Computed values

the aqueous cleavage of the In-P bond of In(OH)2(H2O)-PH2 (a cluster model of InP) by water (helped by NH3), 3 further explicit waters, etchant at 1 mol/L, an alternative to the lowest path found, a path on which the metal first binds the new group / ωB97M-V/SMD//B3LYP-D4 (remark: this method missed its lab check; the metal has fewer neighbors than in many solids, so may react far more easily than its film; the metal may hold too few waters; ωB97M-V's barriers on metals are below measured ones) / maximum Gibbs energy rise from the reactants or any minimum to a later transition state at 25 °C: 108.0 kJ mol⁻¹
aqueous cleavage of the Si-O bond of Si(OH)2-O in the ring Si(OH)2O(SiH2O)4 (a cluster model of SiO2) by HF with H3O⁺, associative mechanism, 3 additional explicit waters, preformed etchant complex at 1 mol/L / r2SCAN-D4/SMD//B3LYP-D4 (remark: this method missed its lab check) / maximum Gibbs energy rise from the reactants or any minimum to a later transition state at 25 °C: 61.3 kJ mol⁻¹ / lg(k/s⁻¹) per bond from Eyring theory at 25 °C and c(preassociated etchant) = 1 mol/L: 2.1
H<sub>3</sub>PO<sub>4</sub>-mediated Si–N bond scission in the SiBN model cluster Si(OH)<sub>3</sub>-NHBH<sub>2</sub> in water, 3 additional explicit water molecules, 1 M etchant, associative pathway, not the lowest path found / ωB97M-V/SMD//B3LYP-D4 (remark: this method missed its lab check; ωB97M-V's Si-N barriers are far below those from measured etch rates) / maximum Gibbs energy rise from the reactants or any minimum to a later transition state at 25 °C: 103.1 kJ mol⁻¹
hydrolytic cleavage of the silicon–oxygen bond of the low-k organosilicate model compound Si(OSiH<sub>3</sub>)(CH<sub>3</sub>)<sub>2</sub>-OSiH<sub>3</sub> by H<sub>3</sub>O⁺ in aqueous acid, 3 additional explicit water molecules, 1 M etchant, associative mechanism / r2SCAN-D4/SMD//B3LYP-D4 (remark: this method missed its lab check; probably too high, as the hydronium must stay beside the bond) / maximum Gibbs energy rise from the reactants or any minimum to a later transition state at 25 °C: 90.4 kJ mol⁻¹ / decadic logarithm of the Eyring–Polanyi rate per bond in s⁻¹ at 25 °C with etchant at 1 mol dm⁻³: -3.0
the aqueous cleavage of the Si-N bond of Si(OH)3-N(CH3)2 (a cluster model of SiCN) by HF with H3O⁺, 3 further explicit waters, etchant at 1 mol/L, its parts already together, associative path / LC-ωPBE-D3(BJ)/SMD//B3LYP-D4 (remark: this method missed its lab check; ωB97M-V's Si-N barriers are far below those from measured etch rates) / maximum Gibbs energy rise from the reactants or any minimum to a later transition state at 25 °C: 40.7 kJ mol⁻¹ / lg(k/s⁻¹) per bond from Eyring theory at 25 °C and c(preassociated etchant) = 1 mol/L: 5.7
Ge–Ge bond oxidation in GeHF<sub>2</sub>-GeH<sub>3</sub> (a germanium cluster model) by H<sub>2</sub>O<sub>2</sub> in aqueous solution, 3 extra explicit H2O, [etchant] = 1 M, multistep oxidation pathway / ωB97M-V/C-PCM//B3LYP-D4 (remark: this method missed its lab check; ωB97M-V's barriers for Ge and SiGe are far above those from measured etch rates) / maximum Gibbs energy rise from the reactants or any minimum to a later transition state at 25 °C: 112.5 kJ mol⁻¹ / decadic logarithm of the Eyring–Polanyi rate per bond in s⁻¹ at 25 °C with etchant at 1 mol dm⁻³: -6.9
aqueous cleavage of the Si-O bond of SiH-O at a corner of the cage Si4O6, whose other corners bear H (a cluster model of hydrogen silsesquioxane) by water, associative mechanism in pure water, 3 extra explicit H2O, alternative to the lowest-energy path found / PBE0-D3(BJ)/SMD//B3LYP-D4 (remark: this method missed its lab check; rough, as a constrained structure stands in for a saddle) / maximum Gibbs energy rise from the reactants or any minimum to a later transition state at 25 °C: 55.7 kJ mol⁻¹
aqueous cleavage of the Si-O bond of Si(OH)-O at a corner of the prism Si6O9, on the edge between its two triangles, whose other corners bear H (a cluster model of SiO2) by acid hydrolysis with H3O⁺, 3 additional explicit water molecules, 1 M etchant, associative mechanism / PBE0-D3(BJ)/SMD//B3LYP-D4 (remark: this method missed its lab check; probably too high, as the hydronium must stay beside the bond) / maximum Gibbs energy rise from the reactants or any minimum to a later transition state at 25 °C: 100.6 kJ mol⁻¹ / decadic logarithm of the Eyring–Polanyi rate per bond in s⁻¹ at 25 °C with etchant at 1 mol dm⁻³: -4.8